{"compound": "sapphire (Al2O3)", "system": "As-for-O substitution, zero net charge, N↑ − N↓ = 1", "method": "HSE06", "radial distance R of the 2 nearest Al atoms from As [Å]": 2.14, "As–Al stretching force constant for the 2 nearest Al neighbors [eV/Å²]": 20.1, "As–Al distance (3rd to 4th nearest Al atoms) [Å]": 2.27, "radial force constant per pair for the 3rd to 4th shortest As–Al distances [eV/Å²]": 10.9}